Q: What does r2SCAN give for Sr on Be's site in wurtzite BeO (P63mc)?
A: The nearest-neighbour Sr–O distance, charge state +1 is 2.14 angstrom, the Sr dopant offset from the lattice site at q = +1 is 0.11 angstrom, the nearest-neighbour Sr–O distance, charge state -2 is 2.14 angstrom and the Sr dopant offset from the lattice site at q = -2 is 0.07 angstrom.